DFT results

| crystal | system | functional | remark | relaxed depth of the Kr that stays (below the host's highest atom, negative above it) [Å] | distance from the Kr that stays to the nearest Si atom (after relaxing) [Å] | number of the slab's bonds left broken (between the atoms that remain, after relaxing) | number of new bonds in the slab (between the atoms that remain, after relaxing) |
|---|---|---|---|---|---|---|---|
| Si(100)-(2×1), with one F on each dimer atom | one impact of a neutral 25 eV Kr atom, incident along the normal, on a line that passes 1.31 Å from Si 2.5 Å below the top and 0.63 Å from Si 3.9 Å below the top, slab at 0 K | r2SCAN molecular dynamics | not checked against measurements; one trajectory, not a mean | 2.5 | 2.57 | 3 | 2 |